DFT results

(Ga, F) co-substituted perovskite SrTiO3 (1 Ga on Ti sites and 1 F on O sites per 8 formula units) (most stable configuration found, stress-free, Pm symmetry, pseudocubic setting (a ≤ b ≤ c)) was studied in DFT (PBEsol) (remark: not checked against measurements; its symmetry isn't settled; omits the quantum motion that keeps real SrTiO3 non-polar; includes local shifts around the defects), where its mean polar off-centring of titanium along the a axis equals 0.011 Å, its avg. Ti polar shift ∥ b equals 0.000 Å and its c component of the average Ti polar displacement equals 0.090 Å.

Within DFT (r2SCAN), the Al adatom on Al/Lu-terminated C15 Al2Lu(110) (non-reconstructed surface, lowest-γ termination) (remark: not checked against measurements; uses lower magnetic states in which it wasn't relaxed; a lower electronic state may exist; this ideal face wouldn't be stable in equilibrium) is found to have a hop-rate prefactor along [-110] (Vineyard, harmonic approximation) of 47 THz and an unstable-mode frequency at the saddle point, [-110] hop (magnitude) of 3.2 THz.

rhombohedral Zr2Al4C5 (R-3m) (r2SCAN-relaxed structure) was studied in LAK + Boltzmann transport with a constant mean free path (remark: the same calculation in r2SCAN missed its lab check; so anisotropic that a polycrystal's value can lie far from the mean), where its single-band carrier concentration at 295 K from the absolute value of the mean R_H equals 0.687 ×10²² cm⁻³ and its Hall mobility μ_H at 295 K per nanometer of mean free path equals 2.08 cm² V⁻¹ s⁻¹.

Within rev-vdW-DF2, Rh(CH2CHCH2)(CO) adsorbed on the Rh(111) surface (remark: this method missed its lab check) is found to have a formation energy (reference phases: Rh(s), CH4(g), H2O(g), H2(g)) of 3.65 eV.